Crystal; Symmetry; System; Theory; Remark; Result
added Bi atom in a-TiSi; -; geometry-optimized from the largest cavities, site average; RPBE on r²SCAN geometries; "the same calculation in r2SCAN missed its lab check; a learned potential made the glass; single hops understate the barrier to diffusion"; "min Em (single hop) 1.73 eV; E_sol at the saddle point of the easiest hop, referenced to bulk Bi 3.45 eV"
AlH(CH3)Cl adsorbed on Al/Cu-terminated θ-CuAl2(101); -; -; detailed balance with unit sticking on RPBE//rev-vdW-DF2; the same calculation in rev-vdW-DF2 missed its lab check on binding energies; "log10 of the desorption rate constant in s⁻¹ at 200 °C 9.9; log10 of the desorption rate constant in s⁻¹ at 300 °C 11.1; log10 of the desorption rate constant in s⁻¹ at 400 °C 12.0"
gaseous Si(NH2); -; name: amidosilicon; binary-encounter-Bethe (BEB) theory on Hartree-Fock orbitals with an ωB97M-V threshold; this method missed its lab check; maximum total electron ionization cross section σ_max 6.74 Å²
RhAl; Pm-3m; Fe migration by the vacancy mechanism, on Rh's site, paired with a vacancy of Rh; PBEsol on r²SCAN geometries; "not checked against measurements; an upper bound; activation energies built on it missed their lab check"; "barrier to long-range 3D migration 3.91 eV; highest transition-state energy among the impurity hops, referenced to the ground-state impurity–vacancy complex 3.75 eV"
α-cristobalite SiO2 (101) with silanol number αOH = 4.9 nm⁻² (single silanols); -; "Mo atom (in a molecule with no bond to the surface; bonded to 4 N) of intact adsorbed Mo(NtBu)2(NMe2)2, coverage 0.61 × 10¹⁴ cm⁻²"; HSE06 ΔSCF on r²SCAN+rVV10 geometries; "its lab check passed, but had no case like this; its calibration, in a metal, may not carry over; less sure for a transition metal in a compound"; BE(Mo 3d5/2) relative to E_vac of the surface prior to adsorption (single-line experimental calibration) 236.63 eV
a-InGaZnO (In:Ga:Zn = 2:1:3); -; "O atom (of a hydroxyl; neighbours Ga at 1.89 Å (which has 5 O), Zn at 1.95 Å (4 O); H at 0.985 Å; 0.99 Å from the defect) at interstitial H (charge -1; as a hydroxyl; nearest metals Zn at 2.4 Å, Zn at 2.5 Å, Ga at 2.5 Å, In at 2.8 Å and Ga at 3.0 Å)"; HSE06 on r²SCAN geometries; "such values missed their lab check; a learned potential made the glass; metals trap two of the electrons, and in HSE06 such forms are almost never as stable as charge +1; includes a lasting rearrangement of the glass"; "¹⁷O QCC (C_Q) 6.06 MHz; η (EFG) 0.76"
Ru(C2H5)F4* → RuF4* + C2H5* on Al/Ru-terminated RuAl(110); -; -; RPBE//rev-vdW-DF2; only an estimate, as no saddle converged; Ea from the adsorbed reactant 1.57 eV
a-In-Zn-O (cation ratio In:Zn = 5:1); -; "O atom (bonded to 2 In and 2 Zn; 3.74 Å from the defect) at interstitial H (charge -1; as a hydroxyl; nearest metals Zn at 2.5 Å, Zn at 2.6 Å, In at 2.7 Å, In at 2.7 Å and In at 2.8 Å)"; HSE06 on r²SCAN geometries; "such values missed their lab check; a learned potential made the glass; it may ionize in a larger cell; metals trap two of the electrons, and in HSE06 such forms are almost never as stable as charge +1"; ¹⁷O QCC (C_Q) 1.41 MHz
solid TiO2; I41/amd; etch reaction TiO2(s) + 4 Htfac(g) → Ti(tfac)4(g) + 2 H2O(g) (tfac = trifluoroacetylacetonate); RPBE//r²SCAN+rVV10; only r2SCAN+rVV10 has a lab check's verdict; overall ΔE per removed atom 1.15 eV
a-InGaZnO (In:Ga:Zn = 1:3:2); -; "O atom (bonded to 2 In and 1 Zn; 1.90 Å from the defect) at interstitial H (charge +1; as a hydroxyl; nearest metals Zn at 2.5 Å, Zn at 2.5 Å, In at 2.6 Å, In at 2.7 Å and In at 2.8 Å)"; LAK on r²SCAN geometries; "such values missed their lab check; a learned potential made the glass"; ¹⁷O QCC (C_Q) 3.56 MHz
o-ZrO2 (Pca21) with 6.25 cation % Al filled layer by layer into adjacent cation planes stacked along [001] and compensating vacancies at 1.56% of the O positions; -; stress-free Zr30Al2O63 supercell, uniform polarization switching through the Pbcm phase, oxygen passing through the cation planes; GGA-PBEsol; not checked against measurements; "barrier height for polarization switching 108.3 meV per formula unit; energy offset of the reversed-polarization state from the starting state, without dopant migration -0.1 meV per formula unit; spontaneous polarization Ps (half the switched charge along c) 69.1 μC/cm²"
perovskite (BaTiO3)_8 containing 1 Ba-site Sr and 1 Ti-site Hf; -; SQS, no configurational averaging, zero stress, space group: R3m; r²SCAN+rVV10; not checked against measurements; "⟨Ba–X⟩ bond length 2.842 Å; d_min of Ba bonds 2.752 Å; effective CN of Ba atoms 11.9; Δr_max(Ba) from the ideal site 0.10 Å; ⟨Sr–X⟩ bond length 2.791 Å; d_min of Sr bonds 2.676 Å"
amorphous In-Ga oxide (In:Ga = 1:5); -; "Ga atom (with a share of the trapped electrons; neighbours O at 1.79, 1.91 and 2.03 Å; nearest metal Ga at 2.43 Å; 1.8 Å from the defect) at an O vacancy (charge 0; the missing O was bonded to 1 In and 2 Ga; nearest metals Ga at 1.3 Å, Ga at 1.8 Å, In at 2.4 Å, Ga at 3.3 Å and Ga at 3.6 Å)"; HSE06 ΔSCF on r²SCAN geometries; "not checked against measurements; a learned potential made the glass"; core-electron binding energy shift ΔCEBE of Ga 2p from the Ga mean in the defect-free film -1.15 eV
B3-type AlN with cation-site occupancies of 12.5% In and 12.5% Y; -; 0 GPa, Al36In6Y6N48 quasirandom supercell, single configuration; r²SCAN+rVV10; -; "average effective coordination number of Al 4.0; mean interatomic distance from Al to its bonded neighbors 1.910 Å; average effective coordination number of Y 4.0; mean interatomic distance from Y to its bonded neighbors 2.203 Å; average effective coordination number of In 4.0; mean interatomic distance from In to its bonded neighbors 2.135 Å"
(111) face of bare rhodium; -; ordered monolayer of the phosphonic acid C4H11O3P (R-PO(OH)2 → RPO3H* + ½ H2, R = butyl), Γ = 3.22 molecules nm⁻², 1/cell; BEEF-vdW on rev-vdW-DF2 geometries; not checked against measurements; "per-molecule reaction energy ΔEr (from the uncoated surface and gaseous reactant, ΔEr < 0 favorable) -1.26 eV; work function of the bare surface 5.37 eV"
RP-type layered perovskite Ca4Ti3O10; -; monodomain epitaxial (001) film, misfit strain 0%, P21/c symmetry, a ≤ b in the ideal RP setting, at 0 K and constant strain; GGA-PBEsol; "the same calculation in r2SCAN+rVV10 missed its lab check; the Ruddlesden-Popper cell can't hold tilts that may lower it"; "mean static dielectric constant ε0 183; out-of-plane ε(0) 35.3; zero-frequency relative permittivity along a 257; static relative permittivity along the b axis 257; static dielectric constant along c 35.2"
third TS of the Si-N hydrolysis of Si(OH)3-NHSi(NH2)3 (Si3N4 cluster model) in water; -; "3 further explicit waters, in pure water, associative path; at this point: Si-N breaks"; B3LYP-D4/C-PCM; -; "Si(central)–N(leaving) bond length 2.394 Å; imaginary frequency (absolute value) 154 cm-1"
gas-phase conversion of Pt(CH3)2(CO)2 to Pt(CH3O)(CH3)(CO)2 via protonolysis by CH3OH with release of CH4; -; -; transition-state theory with Eckart tunneling on PW6B95-D3(BJ)//ωB97X-D3(BJ); the same calculation in ωB97M-V missed its lab check on rates; "decadic logarithm of the reaction rate constant in cm³ per molecule per second at 100 °C in the high-pressure limit -37.5; decadic logarithm of the reaction rate constant in cm³ per molecule per second at 200 °C in the high-pressure limit -32.8; decadic logarithm of the reaction rate constant in cm³ per molecule per second at 300 °C in the high-pressure limit -29.6; decadic logarithm of the reaction rate constant in cm³ per molecule per second at 400 °C in the high-pressure limit -27.3"
a-InGaZnO (In:Ga:Zn = 1:3:6); -; "Ga atom (bonded to 5 O; 3.55 Å from the defect) at interstitial H (charge -1; as H on metal; nearest metals Zn at 1.6 Å, In at 2.2 Å, Zn at 2.6 Å, Ga at 2.7 Å and Ga at 3.1 Å)"; r²SCAN; "such values missed their lab check; a learned potential made the glass; usually not the lowest form at this charge; includes a lasting rearrangement of the glass"; "⁷¹Ga QCC (C_Q) 14.7 MHz; η (EFG) 0.51"
nitrogen vacancy (V_N) in the vicinity of the Si2N2O/Si(001) interface; -; 1.4 Å from interface 1 in a-Si2N2O, coordinated by 3 Si; HSE; "one site in one model; includes a wider rearrangement of the stack; this method missed its lab check"; U_eff = E(q+1) + E(q−1) − 2E(q) at q = 0 -0.94 eV
sphalerite (ZnS); -; K on Zn's site, with the pure elements as reservoirs; HSE; not checked against measurements; "formation energy with the Fermi level at midgap 1.93 eV; stable charge state q at midgap EF -1 e; formation energy at the VBM for charge state +1 2.29 eV; formation energy at the VBM for charge state -1 3.61 eV"
ligand-exchange channel of the gas-phase RhH(CO)4 + SiH3N(CH3)2 reaction leading to Rh(N(CH3)2)(CO)4 + SiH4; -; -; r²SCAN-D4//ωB97X-D3(BJ); "not checked against measurements; DFT didn't confirm the whole path; part of the path wasn't followed, so the barrier may be higher"; relative enthalpy ΔH of the singlet TS at 298 K (separated reactants as zero) 162.5 kJ mol⁻¹
substrate-free ZrO2 film 6 cation layers thick, cut parallel to the (101) plane of the tetragonal P42/nmc crystal; -; indexed with a = 3.6 Å, b = 3.6 Å, c = 5.2 Å, no adsorbates, Lu-doped in the first cation layer, 2 Lu on Zr sites and 1 O vacancy per 45 Å² cell; one-shot HSE06 on r²SCAN+rVV10 orbitals and geometries; "the same calculation in r2SCAN+rVV10 missed its lab check; the doped film is only metastable with the dopants in the middle"; Lu segregation energy from the middle of the slab, negative values favourable -0.402 eV per Lu
elemental silver (Ag); Fm-3m; N trapped at a vacancy, N coordinated by 5 Ag; r²SCAN; -; "shortest nitrogen-silver distance 2.17 Å; off-centre distance of nitrogen from the closest ideal silver site (vacated) 1.90 Å"